amorphous HfO2 with 6.7 OH per nm², full inhibitor layer of pyrrole (bound by pyrrole + OH* → C4H4N* + H2O), 1.19 nm² cell, 3.3 molecules per nm² by optB88-vdW//r2SCAN+rVV10 (remark: r2SCAN+rVV10 missed its lab check on layers' densities and losses; one patch of a glass that a learned potential made; the full layer is unfavourable at 200 °C and 100 Pa) → average ΔE of reaction per molecule 0.40 eV, adsorption reaction energy of the weakest-bound molecule in the layer (negative = exothermic) 0.45 eV
amorphous SiO2 terminated with free OH groups at 1.4 per nm², etch step (*O)3SiF + HF(g) → (*O)2SiF2 + *OH (HF breaking the Si-O back bond, with a neighbouring group of the surface as the proton's relay), at the Si that starts bonded to F at 1.58, O at 1.62, O at 1.64 and O at 1.66 Å, whose 1.62 Å bond breaks, 1.45 nm² cell by r2SCAN+rVV10 (remark: one patch of a glass that a learned potential made; one site of one small amorphous model; the surface is metastable, as it has a lower form) → product Si-F bond length (new bond) 1.58 Å, length of the new O-H bond in the product (shorter of two) 0.96 Å, length of the new O-H bond in the product (longer of two) 0.96 Å
amorphous In-Zn oxide (In:Zn = 1:1), In atom (bonded to 6 O at 2.14 to 2.36 Å), defect-free, quenched sample 1 by HSE06 on r2SCAN geometries (remark: such values missed their lab check, which had only other elements; a learned potential made the glass) → indium-115 quadrupolar coupling C_Q -201 MHz
reaction SiHF2Cl⁺(g) → SiHFCl(g) + F⁺(g) by ωB97M-V//ωB97X-D3(BJ) (remark: not checked against measurements) → dissociation energy D_0 12.12 eV
surface step RhCl(CO)2* + Si* → Rh(CO)2* + SiCl* on an Rh(111) slab carrying 9.9 preadsorbed Si atoms per nm², 1.01 nm² cell by harmonic transition-state theory on RPBE//rev-vdW-DF2 (remark: a pose with a barely broken bond is lower; an adsorbed state may be short-lived; it may split as it lands; the surface itself rearranges; the path may rise further; only an estimate, as no saddle converged; may be too fast, as any rise to the separated fragments isn't counted) → common logarithm of the rate constant of the forward reaction in s⁻¹ per site, at 200 °C and unit coverages 13.0, common logarithm of the rate constant of the forward reaction in s⁻¹ per site, at 300 °C and unit coverages 13.1, common logarithm of the rate constant of the forward reaction in s⁻¹ per site, at 400 °C and unit coverages 13.1
gas-phase dissociative ionization e⁻ + Zr(MeCp)Me(OMe) → Zr(MeCp)Me⁺ + OCH3 + 2 e⁻ by r2SCAN-D4//ωB97X-D3(BJ) (remark: not checked against measurements) → reaction threshold energy from thermochemistry at 0 K 10.55 eV
reactant complex (RC) for TiBr4 + HN(CH3)2 → Ti(N(CH3)2)Br3 + HBr (protolysis, gas phase), singlet by ωB97X-D3(BJ) → H–Br distance (bond formed in the reaction) 2.99 Å, Mayer bond order of the new H–Br bond made by the reaction 0.00
beta-SiC, point defect Cr_C, charge +1, 3 unpaired electrons, Cr relaxed off the site, like an interstitial beside a vacancy, no free-carrier scattering by HSE06 (partly with r2SCAN force constants) + T-matrix and Boltzmann transport (remark: the same calculation in r2SCAN missed its lab check on dopants that give free carriers; the defect's scattering is probably a little low; leaves out scattering by the defect's spin or reorientation; may not be converged in the phonon mesh) → lattice thermal conductivity κ_L (300 K, 1e17 defects/cm³) 538 W m⁻¹ K⁻¹, κ_ph (T = 300 K, n_def = 1 × 10¹⁸ cm⁻³) 510 W m⁻¹ K⁻¹, lattice thermal conductivity at room temperature for a defect concentration of 1 × 10¹⁹ cm⁻³ 379 W m⁻¹ K⁻¹, k_ph (300 K, defect conc. 1e20 cm⁻³) 183 W m⁻¹ K⁻¹
bixbyite In2O3, V_O–H_i, charge +1, atom: O with 4 In at 2.11 to 2.28 Å, 2.7 Å from the defect by r2SCAN ΔSCF (remark: such values missed their lab check; the H fills the vacancy) → ΔE_B(O 1s) relative to the perfect crystal 0.61 eV, O 1s initial-state CLS vs. defect-free bulk 0.71 eV, final-state contribution to the O 1s core-level shift relative to the perfect crystal -0.10 eV
amorphous WO3 with 4.1 OH per nm² (a model of tungsten's native oxide), reaction O-H* + MoO2Br2 → O-MoOBr2(OH)*, 1.46 nm² cell by r2SCAN+rVV10 (remark: one patch of a glass that a learned potential made) → d_TS(H–O) of the bond formed in the reaction 1.15 Å, d_TS(Mo–O) of the bond formed in the reaction 2.26 Å, d_TS(O–H) of the bond cleaved in the reaction 1.24 Å, lower limit on the imaginary-mode wavenumber at the TS 463 cm-1
XeF2 adsorbate on a hydroxylated Y2O3(111) surface (bixbyite structure) with a bridging OH coverage of 3.1 per nm², coverage 0.52 per nm², reacted: split into Xe (on Y) and 2 × F (on Y), 2 Xe-F bonds opened by HSE06-D3//r2SCAN+rVV10 (remark: not checked against measurements; other products may be lower) → ΔE_ads, reactive, from the gas phase (exothermic < 0) -3.90 eV
elementary step RhCl(CO)2* → RhCl(CO)* + CO* on RhAl(110) with mixed Al/Rh termination by RPBE//rev-vdW-DF2 (remark: this method puts whole depositions too far uphill) → ΔE_r (each adsorbed species calculated separately) -0.82 eV
sphalerite-type AlN with Y occupying 16.7% of the cation sublattice, stress-free, one quasi-random Al40Y8N48 cell by r2SCAN+rVV10 (remark: not checked against measurements) → ΔE relative to wurtzite 81.9 meV per formula unit
gas-phase ion-pair formation e⁻ + MgCl(OMe) → Mg(OMe)⁺ + Cl⁻ + e⁻ by CCSD(T)//ωB97X-D3(BJ) (remark: not checked against measurements) → reaction threshold energy from thermochemistry at 0 K 8.59 eV
amorphous In-Ga oxide (In:Ga = 3:1), In atom (neighbours O at 2.13, 2.16, 2.17, 2.19 and 2.34 Å; H at 1.89 Å; nearest metal Ga at 3.24 Å; 1.89 Å from the defect) at interstitial H (charge -1; as H on metal; nearest metals In at 1.9 Å, In at 2.0 Å, Ga at 2.8 Å, Ga at 3.2 Å and In at 3.4 Å) by r2SCAN (remark: such values missed their lab check, which had only other elements; a learned potential made the glass; usually not the lowest form at this charge) → indium-115 quadrupolar coupling C_Q 159 MHz, quadrupole asymmetry parameter η 0.49
Li2Sr3 [P42/mnm], r2SCAN structure by PBEsol (remark: the structure isn't fully relaxed) → ⟨v_F⟩ 3.43 ×10⁵ m/s
isolated neutral As–Pb diatomic system, lowest electronic state found, spin-unrestricted by scalar-relativistic PBE0 (remark: unlike r2SCAN's) → N_α − N_β at R = 0.4 Å 3, N_α − N_β at R = 0.6 Å 1
reaction [PO2(OH)2]⁻(aq) ⇌ [PO3(OH)]²⁻(aq) + H⁺(aq) by ωB97M-V/SMD//B3LYP-D4 with no outer waters and a literature proton hydration energy (remark: this method missed its lab check; the method's mean absolute error on like measurements is 4.1 log units) → acid dissociation constant (pKa) at 25 °C 11.2, standard Gibbs free energy of reaction at 25 °C 63.8 kJ mol⁻¹
the gas-phase reaction BCl2(SMe) → BCl2 + SMe by a collision-limit estimate on ωB97M-V//PBE0-D3(BJ) (remark: not checked against measurements) → log10 of the upper limit to the high-pressure-limit rate constant (s⁻¹) at 200 °C -29.5, log10 of the upper limit to the high-pressure-limit rate constant (s⁻¹) at 300 °C -21.1, log10 of the upper limit to the high-pressure-limit rate constant (s⁻¹) at 400 °C -15.2
Ru [P63/mmc], cleavage fracture on (10-10) planes, cut between atomic planes 1.56 Å apart by PBEsol on rescaled r2SCAN geometries (remark: not checked against measurements; may be of another magnetic state) → relaxed work of separation W_sep in the 1×1 surface cell (both surfaces combined) 6.79 J/m^2, ideal work of separation W_sep to create two unrelaxed surfaces 6.96 J/m^2, ideal cleavage strength (rigid separation, estimated at the opening where the r2SCAN stress peaks) 47.1 GPa
MoF6 on Mo(110) by RPBE//rev-vdW-DF2 (remark: the same calculation in rev-vdW-DF2 missed its lab check on binding energies; an adsorbed state has a lower form, perhaps behind a barrier) → ΔG_ads (harmonic approximation, 200 °C, 10 Pa) -0.32 eV, ΔG_ads (harmonic approximation, 300 °C, 10 Pa) -0.09 eV, ΔG_ads (harmonic approximation, 400 °C, 10 Pa) 0.13 eV
gas-phase SiH3⁺ formation via e⁻ + Nb(SiH3)F4 → NbF4 + SiH3⁺ + 2e⁻ by PBE0-D3(BJ)//ωB97X-D3(BJ) (remark: not checked against measurements) → reaction threshold energy from thermochemistry at 0 K 9.95 eV
amorphous InGaZnO4 with 6.9 OH per nm², reaction MoO2Cl2 → MoO2Cl* + Cl* at a full inhibitor layer of aniline (bound by aniline + OH* → C6H6N* + H2O; 4.3 per nm²), 1.16 nm² cell, gas at 10 Pa by transition-state theory on HSE06-D3(BJ)//r2SCAN+rVV10 (remark: not checked against measurements; an unconfirmed saddle; one patch of a glass that a learned potential made; the slab has a lower form; with estimated vibrations) → log10(k/s⁻¹) from the adsorbed state at 400 °C 7.3
gaseous ScCl2I⁺, doublet, cation of: dichloroiodoscandium by ωB97X-D3(BJ) → smallest scandium–chlorine internuclear separation (central atom to ligand) 2.198 Å, max. central atom-ligand distance d(Sc-Cl) 2.249 Å, Sc–I interatomic distance 2.747 Å, Cl–Sc–Cl valence angle 122 degrees, smallest ∠(Cl–Sc–I) 77 degrees, maximum Cl–Sc–I valence angle 117 degrees
TiCl4 adsorbed on hydroxylated monoclinic ZrO2(001) with 7.5 × 10¹⁴ bridging OH per cm², coverage 0.93 per nm², reacted: split into TiCl3 (on O and Zr) and Cl (on Zr), 1 Ti-Cl bond opened by ωB97M-V//r2SCAN+rVV10 (remark: not checked against measurements; other products may be lower) → ΔE_ads, reactive, from the gas phase (exothermic < 0) -2.37 eV
zinc-blende Si0.5Ge0.5, point defect V_Ge, an ordered alloy, charge -3, spin 1/2, about C2v symmetry, nucleus: Ge with 4 Si at 2.40 to 2.43 Å, 6.51 Å from the atom with the most spin, mean of 2 alike by PBEsol on HSE06 geometries (remark: a lower, rearranged state exists; the state is in doubt) → Voronoi spin population of the atom 0.015 electrons
wurtzite GaN with 33.3% In on the cation sublattice, (0001) film at 0% biaxial strain, one quasi-random Ga32In16N48 cell, single domain by PBEsol (remark: not checked against measurements) → e33 0.91 C m⁻², e31 -0.49 C m⁻², e15 -0.34 C m⁻², effective piezoelectric stress coefficient e31,f of a clamped film -0.77 C m⁻²
gas-phase dissociative ionization e⁻ + 4-MeOC6H4NH2 → C7H7O⁺ (SMILES COc1cc[c]cc1) + NH2 + 2 e⁻, parent molecule: 4-methoxyaniline by B2GP-PLYP-D3(BJ)//ωB97X-D3(BJ) (remark: this method's mean absolute error is over its lab check's limit; a ground state's spin is unsure) → reaction threshold energy from thermochemistry at 0 K 12.53 eV
SiF3–CH3 + F⁻(aq) (Si–C cleavage, low-k OSG cluster model), 4 further explicit waters, etchant at 1 mol/L, associative path by PBE0-D3(BJ)/SMD//B3LYP-D4 (remark: this method missed its lab check) → Gibbs free energy of association of the separated reactants into the reactant complex at 25 °C 35.1 kJ mol⁻¹, Gibbs free energy of the first intermediate (adduct) relative to the separated reactants at 25 °C 1.0 kJ mol⁻¹, Gibbs energy of the Si–O bond-forming transition state (TS2) at 25 °C measured from the reactants at infinite separation 26.9 kJ mol⁻¹, G(INT2, adduct) − G(separated reactants) at 25 °C 27.0 kJ mol⁻¹, Gibbs energy of the third transition state relative to the separated reactants (Si-C breaks and H transfer, 25 °C) 119.9 kJ/mol, ΔG_PC relative to isolated reactants (T = 25 °C) -96.9 kJ mol⁻¹
heavily niobium-doped ZnO (P63mc, 6.25% of the zinc replaced, 2.6×10²¹ dopant atoms/cm³), periodic array of neutral dopants, at the undoped r2SCAN lattice, no spin-orbit coupling by HSE06 on r2SCAN geometries (remark: not checked against measurements) → E_F relative to the CB edge (undoped host, rigid bands, equal number of added electrons) 1.760 eV, electronic density of states at E_F from the undoped band structure, rigidly filled with the same number of conduction electrons 3.1e+21 per eV per cm³
bare (001) surface of C54-TiSi2, C atom (in C3H9Si; bonded to 3 H and Si; one of 2 alike) of reacted SiMe3Cl (split into C3H9Si (on Si and Ti) and Cl (on Ti)), coverage 0.64 per nm² by RPBE ΔSCF on r2SCAN+rVV10 geometries (remark: its lab check passed, but had no case like this; the thin slab distorts; the surface is metastable, as it has a lower form; other products may be lower) → C 1s core-level binding energy relative to E_F (calibrated against one experimental peak) 284.42 eV
the reaction Ti(CH3CH(CH3)O)3N* → Ti(CH3CH(CH3)O)3* + N* on N/Ti-terminated TiN(100) by harmonic transition-state theory on optB88-vdW//rev-vdW-DF2 (remark: the same calculation in rev-vdW-DF2 missed its lab check on barriers; the saddle has no imaginary mode on a rigid slab; a lower minimum than the products' lies just after the saddle) → log₁₀(k_−1/s⁻¹), reverse step, per site with θ = 1 for each reacting adsorbate, T = 300 °C 11.9